First-principles data

Q: What does DFT (PBEsol) give for in-plane Zn diffusion in the Σ5 (310)/[001] symmetric tilt GB of BCC Mo (remark: the same calculation in r2SCAN missed its lab check)?
A: The energy penalty for substitutional occupancy by Zn relative to its most stable state there is 0.00 eV and the energy penalty for Zn as an interstitial or interstitialcy relative to its most stable state there is 1.11 eV.